crystal & case & functional & remark & result \\
\hline
BHCl$_{2}$ adsorbate on Rh(100) & - & optB88-vdW//rev-vdW-DF2 & the same calculation in rev-vdW-DF2 missed its lab check on binding energies & harmonic Gibbs free energy of adsorption at 10 Pa and 200 °C -0.66 eV; harmonic Gibbs free energy of adsorption at 10 Pa and 300 °C -0.41 eV; harmonic Gibbs free energy of adsorption at 10 Pa and 400 °C -0.17 eV \\
reaction Ru(PF3)2* → Ru(PF3)* + PF3* on Ru/Si-terminated CsCl-type RuSi(110) precovered with 6.2 P per nm² & 0.97 nm² of surface per periodic cell & optB88-vdW//rev-vdW-DF2 & the same calculation in rev-vdW-DF2 missed its lab check on clean surfaces' barriers; the surface itself rearranges; the layer rearranges into a higher form than its reference, and a lower one may exist; the clean surface was searched harder than the layer; the clean surface's value is doubtful & transition-state energy relative to that on the clean surface, both referenced to the gas phase -0.28 eV \\